Compound	Symmetry	Functional	Result
MgZrO₃ (magnesium zirconium trioxide)	R3c, rhombohedral	r2SCAN, quasi-harmonic to first order	mean linear thermal expansion coefficient at 300 K from r2SCAN 7.9 10⁻⁶/K; mean αL (r²SCAN, 300–1000 K) 9.5 10⁻⁶/K; r2SCAN Grüneisen parameter γ at 300 K 1.36; αV BT (300 K, r²SCAN) 3.71 MPa/K
Rb₂GaAlSn₄	C2, monoclinic	r2SCAN meta-GGA	formation energy -0.17 eV per atom
Li2CuP	F-43m	r2SCAN+rVV10	net magnetization 0.00 Bohr magnetons per atom
MoO₃ (molybdic oxide)	P-1, triclinic	r2SCAN meta-GGA	bulk modulus B0 35 GPa
CaNiSn₃	I4mm, tetragonal	r2SCAN meta-GGA	D_calc 6.37 g/cm3; E_compound − E_competing phases 55 meV per atom; cohesion energy 3.66 eV per atom; electronic density of states at the Fermi level N(EF) 0.32 per eV per atom
CaSe (calcium monoselenide)	P6₃/mmc, hexagonal	r2SCAN meta-GGA	shear modulus 34 GPa; modulus of elasticity 83 GPa
Ba₄CaCo₂N₄	P2₁/c, monoclinic	r2SCAN meta-GGA	bulk modulus B0 44 GPa
MgGa₅N₆	P31m, trigonal	r2SCAN, from the Fermi surface	average plasma frequency ωp 2.21 eV